{"formula": "cubic GeTe", "sg": "Fm-3m", "observed": "GeTe (R3m): optical gap = 0.8 eV (crystalline, approximate absorption edge, probably Burstein-shifted above the true gap)", "xc": "HSE06", "remark": "doubtful: the step to a band edge, which was taken from another method's bands, may not hold here", "calculated band gap [eV]": 0.32}
{"formula": "Ti2IrPdSi4", "sg": "Pm", "case": "+0.75% uniaxial strain along [010]", "xc": "r²SCAN", "average volume per atom [Å³/atom]": 14.5}
{"formula": "Pt2S2SeTe", "sg": "P3m1", "xc": "rVV10", "remark": "doubtful", "electronic density of states near the Fermi level (within about 0.4 eV) [states/eV per atom]": 0.591}
{"formula": "Hf3Zr", "sg": "Pmm2", "case": "+2.4% biaxial strain in the (010) plane", "xc": "PBEsol", "average volume per atom [Å³/atom]": 22.5}